DFT results

When the N_O defect in melt-quenched amorphous InGaZnO4 (quench rate: 270 K/ps) (charge +1, as N bonded to an O, with O bonded to Zn at 1.94 Å, In at 2.35 Å, and N bonded to Ga at 1.90 Å, Zn at 2.06 Å, In at 2.19 Å) is calculated with DFT-r2SCAN (remark: a learned potential made the glass), the O-N bond length is 1.530 Å, the highest harmonic wavenumber of the defect's atoms, with the host held is 753 cm-1, the Bader charge of that O is -0.86 e and the Bader charge of that N is -0.92 e.
When the N-for-O substitution in amorphous In-Zn oxide with 1 In to every 3 Zn (charge +1, as N bonded to an O, with O bonded to Zn at 2.02 Å, Zn at 2.04 Å, Zn at 2.33 Å, and N bonded to Zn at 1.97 Å, Zn at 1.97 Å, In at 2.12 Å) is calculated with DFT-r2SCAN (remark: a learned potential made the glass), the O-N bond length is 1.528 Å, the highest harmonic wavenumber of the defect's atoms, with the host held is 754 cm-1, the Bader charge of that O is -0.90 e and the Bader charge of that N is -0.85 e.
When N on O's site in amorphous In-Ga-Zn oxide (In:Ga:Zn = 5:1:3) (charge +1, as N bonded to an O, with O bonded to In at 2.11 Å, In at 2.57 Å, and N bonded to Zn at 1.97 Å, Ga at 1.97 Å, Zn at 1.97 Å) is calculated with DFT-r2SCAN (remark: a learned potential made the glass), the O-N bond length is 1.538 Å, the highest harmonic wavenumber of the defect's atoms, with the host held is 737 cm-1, the Bader charge of that O is -0.86 e and the Bader charge of that N is -0.92 e.
We ran DFT-r2SCAN on N on O's site in amorphous In-Zn oxide (In:Zn = 2:1) (charge +1, as N bonded to an O, with O bonded to In at 2.21 Å, In at 2.25 Å, and N bonded to In at 2.12 Å, In at 2.18 Å, In at 2.28 Å) (remark: a learned potential made the glass) and found that its O-N bond length is 1.551 Å, its highest harmonic wavenumber of the defect's atoms, with the host held is 712 cm-1, its Bader charge of that O is -0.88 e and its Bader charge of that N is -0.87 e.
We ran DFT-r2SCAN on the N-for-O substitution in amorphous In-Ga oxide with 1 In to every 2 Ga (charge +1, as N bonded to an O, with O bonded to In at 2.11 Å, and N bonded to Ga at 1.91 Å, In at 2.15 Å, In at 2.29 Å) (remark: a learned potential made the glass) and found that its O-N bond length is 1.471 Å, its highest harmonic wavenumber of the defect's atoms, with the host held is 853 cm-1, its Bader charge of that O is -0.84 e and its Bader charge of that N is -0.87 e.
When N on O's site in amorphous In-Ga-Zn oxide (In:Ga:Zn = 2:1:1) (charge +1, as N bonded to an O, with O bonded to Ga at 1.94 Å, Zn at 2.00 Å, In at 2.32 Å, and N bonded to Ga at 1.91 Å, In at 2.05 Å) is calculated with DFT-r2SCAN (remark: a learned potential made the glass), the O-N bond length is 1.541 Å, the highest harmonic wavenumber of the defect's atoms, with the host held is 761 cm-1, the Bader charge of that O is -0.94 e and the Bader charge of that N is -0.83 e.
We ran DFT-r2SCAN on N on O's site in amorphous Ga-Zn oxide (Ga:Zn = 5:1) (charge +1, as N bonded to an O, with O bonded to Ga at 1.90 Å, Ga at 2.13 Å, and N bonded to Ga at 1.92 Å, Ga at 1.95 Å, Zn at 2.00 Å) (remark: a learned potential made the glass) and found that its O-N bond length is 1.483 Å, its highest harmonic wavenumber of the defect's atoms, with the host held is 888 cm-1, its Bader charge of that O is -0.89 e and its Bader charge of that N is -0.92 e.
When the nitrogen-on-oxygen substitutional defect in amorphous indium-gallium-zinc oxide (In:Ga:Zn molar ratio of 4:1:1) (charge +1, as N bonded to an O, with O bonded to In at 2.19 Å, In at 2.26 Å, In at 2.35 Å, and N bonded to In at 2.17 Å, In at 2.23 Å, In at 2.23 Å) is calculated with DFT-r2SCAN (remark: a learned potential made the glass), the O-N bond length is 1.561 Å, the highest harmonic wavenumber of the defect's atoms, with the host held is 708 cm-1, the Bader charge of that O is -0.91 e and the Bader charge of that N is -0.87 e.
We ran DFT-r2SCAN on the nitrogen-on-oxygen substitutional defect in amorphous indium-gallium-zinc oxide (In:Ga:Zn molar ratio of 2:2:1) (charge +1, as N bonded to an O, with O bonded to Ga at 1.87 Å, In at 2.34 Å, and N bonded to In at 2.09 Å, In at 2.11 Å, In at 2.15 Å) (remark: a learned potential made the glass) and found that its O-N bond length is 1.559 Å, its highest harmonic wavenumber of the defect's atoms, with the host held is 762 cm-1, its Bader charge of that O is -0.87 e and its Bader charge of that N is -0.92 e.
When the nitrogen-on-oxygen substitutional defect in amorphous indium-gallium-zinc oxide (In:Ga:Zn molar ratio of 3:2:1) (charge +1, as N bonded to an O, with O bonded to Zn at 2.14 Å, In at 2.31 Å, In at 2.55 Å, and N bonded to Ga at 1.96 Å, In at 2.11 Å, In at 2.18 Å) is calculated with DFT-r2SCAN (remark: a learned potential made the glass), the O-N bond length is 1.522 Å, the highest harmonic wavenumber of the defect's atoms, with the host held is 812 cm-1, the Bader charge of that O is -0.88 e and the Bader charge of that N is -0.95 e.
We ran DFT-r2SCAN on the N-for-O substitution in amorphous In-Ga oxide with 1 In to every 5 Ga (charge +1, as N bonded to an O, with O bonded to Ga at 1.92 Å, Ga at 1.98 Å, and N bonded to Ga at 1.90 Å, Ga at 2.06 Å, In at 2.20 Å) (remark: a learned potential made the glass) and found that its O-N bond length is 1.501 Å, its highest harmonic wavenumber of the defect's atoms, with the host held is 841 cm-1, its Bader charge of that O is -0.91 e and its Bader charge of that N is -0.89 e.
We ran DFT-r2SCAN on N on O's site in amorphous In-Zn oxide (In:Zn = 1:2) (charge +1, as N bonded to an O, with O bonded to Zn at 2.08 Å, In at 2.23 Å, In at 2.28 Å, and N bonded to Zn at 2.02 Å, In at 2.12 Å, In at 2.18 Å) (remark: a learned potential made the glass) and found that its O-N bond length is 1.496 Å, its highest harmonic wavenumber of the defect's atoms, with the host held is 819 cm-1, its Bader charge of that O is -0.90 e and its Bader charge of that N is -0.87 e.
When the nitrogen-on-oxygen substitutional defect in amorphous indium-gallium-zinc oxide (In:Ga:Zn molar ratio of 1:2:1) (charge +1, as N bonded to an O, with O bonded to Zn at 2.02 Å, In at 2.11 Å, and N bonded to Ga at 1.95 Å, Ga at 2.06 Å, Zn at 2.08 Å) is calculated with DFT-r2SCAN (remark: a learned potential made the glass), the O-N bond length is 1.514 Å, the highest harmonic wavenumber of the defect's atoms, with the host held is 821 cm-1, the Bader charge of that O is -0.89 e and the Bader charge of that N is -0.92 e.
When N on O's site in amorphous In-Ga-Zn oxide (In:Ga:Zn = 2:3:1) (charge +1, as N bonded to an O, with O bonded to Zn at 1.99 Å, In at 2.13 Å, and N bonded to Ga at 1.96 Å, In at 2.19 Å, In at 2.26 Å) is calculated with DFT-r2SCAN (remark: a learned potential made the glass), the O-N bond length is 1.467 Å, the highest harmonic wavenumber of the defect's atoms, with the host held is 908 cm-1, the Bader charge of that O is -0.85 e and the Bader charge of that N is -0.89 e.
When the N-for-O substitution in amorphous Ga-Zn oxide with 2 Ga to every 1 Zn (charge +1, as N bonded to an O, with O bonded to Ga at 1.91 Å, Ga at 2.08 Å, and N bonded to Ga at 1.87 Å, Ga at 1.98 Å, Zn at 2.00 Å) is calculated with DFT-r2SCAN (remark: a learned potential made the glass), the O-N bond length is 1.488 Å, the highest harmonic wavenumber of the defect's atoms, with the host held is 902 cm-1, the Bader charge of that O is -0.93 e and the Bader charge of that N is -0.92 e.
When the nitrogen-on-oxygen substitutional defect in amorphous indium-gallium-zinc oxide (In:Ga:Zn molar ratio of 10:1:1) (charge +1, as N bonded to an O, with O bonded to In at 2.22 Å, In at 2.24 Å, and N bonded to Ga at 1.93 Å, Ga at 1.98 Å, Zn at 2.00 Å) is calculated with DFT-r2SCAN (remark: a learned potential made the glass), the O-N bond length is 1.512 Å, the highest harmonic wavenumber of the defect's atoms, with the host held is 788 cm-1, the Bader charge of that O is -0.88 e and the Bader charge of that N is -0.93 e.